{"compound": "transition state for conversion of SiH4 and HI into SiH3I and H2 by homogeneous vapor-phase protonolysis", "system": "reaction path with spin multiplicity 1", "method": "ωB97X-D3(BJ)", "magnitude of the imaginary wavenumber [1/cm]": 824, "d(Si–H) of the additional bond between the reactants [angstrom]": 1.80, "Si-H Mayer bond order (extra bond between the reactants)": 0.25, "sum of Hirshfeld atomic charges Σq over the fragment from reactant 1 [e]": 0.25}
{"compound": "amorphous MoO3 with an OH density of 4.1 nm⁻², as a model of native Mo oxide", "system": "reaction Si(nPr)(OMe)3 → Si(nPr)(OMe)2* + OMe* (Si(nPr)(OMe)3 = trimethoxy(propyl)silane), 10 Pa gas pressure, 1.46 nm² cell", "method": "transition-state theory on rev-vdW-DF2//r2SCAN+rVV10", "remark": "this method missed its lab check on sticking probabilities; from a constrained structure, not a true saddle; one patch of a glass that a learned potential made; the product can fall back, so it assumes a further step that takes 1 s; with estimated vibrations", "log10(r_net / s⁻¹) per site at 150 °C, competing reactions neglected": -2.4, "log10(r_net / s⁻¹) per site at 250 °C, competing reactions neglected": -5.0, "log10(r_net / s⁻¹) per site at 350 °C, competing reactions neglected": -6.8, "log10(r_net / s⁻¹) per site at 450 °C, competing reactions neglected": -8.1}
{"compound": "amorphous indium gallium oxide with an atomic In:Ga ratio of 1:2", "system": "O atom (neighbours Ga at 1.88 Å (which has 4 O), Ga at 1.89 Å (4 O), In at 2.27 Å (5 O); 2.92 Å from the defect) at an O vacancy holding one H (charge +1; as H on metal; the missing O was bonded to 2 In and 1 Ga; nearest metals Ga at 1.9 Å, In at 2.2 Å, In at 2.4 Å, Ga at 3.0 Å and Ga at 3.4 Å)", "method": "LAK on r2SCAN geometries", "remark": "such values missed their lab check; a learned potential made the glass", "C_Q(¹⁷O) [MHz]": 6.39, "asymmetry parameter η of the electric field gradient tensor": 0.25}
{"compound": "cubic cobalt disilicide (CoSi2)", "space_group": "Fm-3m", "system": "fluorite phase, relaxed tensile test along [111], constant confining pressure of 4 GPa, σ and ε referenced to the hydrostatically compressed crystal", "method": "DFT (r2SCAN)", "remark": "the structure may change to another form before the highest stress", "enthalpy per atom at 22.5% tensile strain relative to zero strain [meV/atom]": 291.1}